First-principles data

Calculations on KMgAs [P4/nmm] with diffusion Monte Carlo on cohesion (with LDA's fixed nodes, against r2SCAN) yield a change in cohesive energy on going from DFT to diffusion QMC of -0.05 eV per atom.
Calculations on 1T-Sc$_2$CCl$_2$ [No. 164] with diffusion Monte Carlo on cohesion (with LDA's fixed nodes, against r2SCAN+rVV10) yield a change in cohesive energy on going from DFT to diffusion QMC of -0.35 eV per atom.
With diffusion Monte Carlo on cohesion (with LDA's fixed nodes, against r2SCAN), we obtain for trigonal CsAsTeO$_6$ [No. 149] a change in cohesive energy on going from DFT to diffusion QMC of -0.14 eV per atom.
With diffusion Monte Carlo on cohesion (with LDA's fixed nodes, against r2SCAN), we obtain for orthorhombic CaSrSi [No. 62] a change in cohesive energy on going from DFT to diffusion QMC of -0.20 eV per atom.
Calculations on Be10Al2C5N2 [R3m] with diffusion Monte Carlo on cohesion (with LDA's fixed nodes, against r2SCAN) yield a change in cohesive energy on going from DFT to diffusion QMC of -0.22 eV per atom.
Calculations on Cs3As2Br9 [P-3m1] with diffusion Monte Carlo on cohesion (with LDA's fixed nodes, against r2SCAN+rVV10) yield a change in cohesive energy on going from DFT to diffusion QMC of -0.12 eV per atom.
With diffusion Monte Carlo on cohesion (with LDA's fixed nodes, against r2SCAN+rVV10), we obtain for trigonal AsSeI [No. 156] a change in cohesive energy on going from DFT to diffusion QMC of -0.25 eV per atom.
Calculations on trigonal Be$_2$MgAs$_2$ [No. 164] with diffusion Monte Carlo on cohesion (with LDA's fixed nodes, against r2SCAN+rVV10) yield a change in cohesive energy on going from DFT to diffusion QMC of -0.36 eV per atom.
Calculations on NaLiSiF6 [P321] with diffusion Monte Carlo on cohesion (with LDA's fixed nodes, against r2SCAN) yield a change in cohesive energy on going from DFT to diffusion QMC of 0.08 eV per atom.
With diffusion Monte Carlo on cohesion (with LDA's fixed nodes, against r2SCAN+rVV10), we obtain for vacancy-ordered double perovskite rubidium hexabromotellurate(IV) [No. 225] a change in cohesive energy on going from DFT to diffusion QMC of -0.14 eV per atom.
With diffusion Monte Carlo on cohesion (with LDA's fixed nodes, against r2SCAN+rVV10), we obtain for Te2Br [C2/m] a change in cohesive energy on going from DFT to diffusion QMC of -0.18 eV per atom.
With diffusion Monte Carlo on cohesion (with LDA's fixed nodes, against r2SCAN), we obtain for orthorhombic Sr$_2$OI$_2$ [No. 72] a change in cohesive energy on going from DFT to diffusion QMC of 0.01 eV per atom.
Calculations on trigonal silicon dioxide (SiO$_2$) [No. 152] with diffusion Monte Carlo on cohesion (with LDA's fixed nodes, against r2SCAN) yield a change in cohesive energy on going from DFT to diffusion QMC of 0.00 eV per atom.
With diffusion Monte Carlo on cohesion (with LDA's fixed nodes, against r2SCAN+rVV10), we obtain for orthorhombic AlKRb$_2$P$_2$ [No. 72] a change in cohesive energy on going from DFT to diffusion QMC of -0.12 eV per atom.
Calculations on monoclinic MgNaI$_3$ [No. 15] with diffusion Monte Carlo on cohesion (with LDA's fixed nodes, against r2SCAN) yield a change in cohesive energy on going from DFT to diffusion QMC of 0.09 eV per atom.
Calculations on chalcopyrite magnesium silicon arsenide with diffusion Monte Carlo on cohesion (with LDA's fixed nodes, against r2SCAN+rVV10) yield a change in cohesive energy on going from DFT to diffusion QMC of -0.19 eV per atom.